{"compound": "Si(001)/SiO2 interface, model 4", "system": "Si dangling bond (backed by three Si, a centre of the Pb family) near the interface, Si side of interface 1, d = 1.3 Å", "method": "HISS", "remark": "one site in one model; the same calculation in HSE06 failed its lab check", "thermodynamic transition level ε(0/-1) relative to the Si valence band maximum [eV]": 1.34}